Calculations on an O atom (bonded to 3 In and 1 Ga; to 2 In and 1 Ga without the defect; 3.14 Å from the defect) at an O vacancy holding two H (charge 0; as one H on metal and a hydroxyl; the missing O was bonded to 3 In; nearest metals In at 2.0 Å, In at 2.1 Å, In at 2.3 Å, Zn at 3.0 Å and Zn at 3.2 Å) in amorphous InGaZnO4 with DFT-r2SCAN (remark: such values missed their lab check; a learned potential made the glass; it may ionize in a larger cell; includes a lasting rearrangement of the glass) yield an electric quadrupole coupling constant C_Q of the O-17 nucleus of -1.65 MHz and a ηQ of 0.78.

Calculations on one Ti atom on suspended graphene with a C mono-vacancy under 2% tensile biaxial strain with HSE06+rVV10 on r2SCAN+rVV10 geometries (remark: the same calculation in r2SCAN+rVV10 missed its lab check) yield a binding strength at the deepest site, measured from the isolated atom (positive if bound) of 8.34 eV, a transition-state energy relative to the isolated atom, for passage through the sheet of -4.85 eV, an energy relative to an adatom on the pristine sheet at its deepest site of -6.75 eV and a transition-state energy of through-layer migration, adatom on the pristine layer as reference of -3.27 eV.

Calculations on the initial uptake of HfCl4 after the inhibitor aniline (100 Pa; a layer with a one-molecule gap in each cell wherever it stays) on bare NiSi(010), in the setting Pnma, whose b is the shortest axis versus amorphous SiO2 with 4.1 OH per nm² (precursor at 10 Pa) with transition-state theory on rev-vdW-DF2//r2SCAN+rVV10 (no better than guessing on published processes) (remark: this method missed its lab check on sticking probabilities; first steps on ideal surfaces, not a film's selectivity; one patch of a glass that a learned potential made; the limits are for a further step that takes 1 s or no time; the slab has a lower form; this approach missed its lab check on selectivity; uptake on NiSi(010) may be too low) yield a lower bound on log₁₀(r_NiSi(010)/r_SiO₂) at 150 °C of -7.6, a lower bound on log₁₀(r_NiSi(010)/r_SiO₂) at 250 °C of -9.0, a lower bound on log₁₀(r_NiSi(010)/r_SiO₂) at 350 °C of -9.6, an upper-bound log10 uptake-rate ratio NiSi(010)/SiO₂ at 150 °C of 0.1, an upper-bound log10 uptake-rate ratio NiSi(010)/SiO₂ at 250 °C of 0.4 and an upper-bound log10 uptake-rate ratio NiSi(010)/SiO₂ at 350 °C of 1.0.

Calculations on Rh_Cu substitutional defect in amorphous Cu₅₀Zr₅₀ (unweighted average over sites) with RPBE on r2SCAN geometries (remark: not checked against measurements; a learned potential made the glass; some hops end in hardly any well; sites were chosen for an easy hop of the host's atom) yield a migration barrier into a neighboring Cu vacancy of 0.82 eV.

With ωB97M-V/SMD//B3LYP-D4, we obtain for the first saddle point on the pathway for aqueous-phase Si–N cleavage by H₃PO₄ in a Si(NH₂)₃–N(SiH₃)₂ cluster representing silicon nitride (3 further explicit waters, etchant at 1 mol/L, associative path; at this point: Si-O forms) a Si-N WBO (bond to leaving group) of 0.75, an IAO-derived charge of the silicon center of 1.74 e, an IAO atomic charge on the departing N atom of -1.33 e and a Wiberg bond order of the Si–O bond being formed of 0.10.

Calculations on N on C's site next to a vacancy of C in 3C-SiC [F-43m] (in its lowest form at each charge) with DFT-HSE06 (remark: a charge isn't stable at this strain; not checked against measurements) yield an ε(0/-1) − E_VBM at -2% (001) biaxial strain, lowest-energy orientation of 2.093 eV and an ε(0/-1) − E_VBM at +2% (001) biaxial strain, lowest-energy orientation of 1.900 eV.

With ωB97M-V//r2SCAN+rVV10, we obtain for NH3 adsorbed on fluorinated bixbyite In2O3(111), with 3.4 bridging F per nm² (coverage 0.56 per nm², intact) (remark: not checked against measurements) a binding energy to the surface (negative if bound) of -1.30 eV.

Calculations on the reaction Ru(tmm)(CO)3 → Ru(tmm)(CO)2* + CO (Ru(tmm)(CO)3 = tricarbonyl(trimethylenemethane)ruthenium) at a full inhibitor layer of 3-hexyne (bound by hexyne + H* → C6H11*; 2.7 per nm²), less one molecule per cell, on amorphous MoO₃ with 4.1 OH/nm² (model of the native oxide on Mo) (1.46 nm² slab cell, gas phase at 10 Pa) with transition-state theory on rev-vdW-DF2//r2SCAN+rVV10 (remark: not checked against measurements; an unconfirmed saddle; one patch of a glass that a learned potential made; with estimated vibrations) yield a common logarithm of the net per-site reaction rate in s⁻¹ at 150 °C, competition from other reactions ignored of -17.1, a common logarithm of the net per-site reaction rate in s⁻¹ at 250 °C, competition from other reactions ignored of -13.9 and a common logarithm of the net per-site reaction rate in s⁻¹ at 350 °C, competition from other reactions ignored of -11.7.